Simulation summary

Compound & Space group & System & Theory & Remark & Result \\
\hline
In2KCP & P4mm & -0.75% biaxial strain in the (110) plane & r2SCAN & doubtful & density of electronic states g(E) within roughly 0.2 eV on either side of the Fermi level 0.103 states/eV per atom \\
SnSi6C3 & Cm & - & PET-OMAD-S (machine-learned potential) & - & V/N 13.7 Å³ per atom \\
HfSiGe2 & P-4m2 & - & PET-OMAD-S (machine-learned potential) & - & V/N 24.0 Å³ per atom \\
K2Cr2Ga2O7 & P-3m1 & - & PBE+U & - & formation energy -1.93 eV atom⁻¹ \\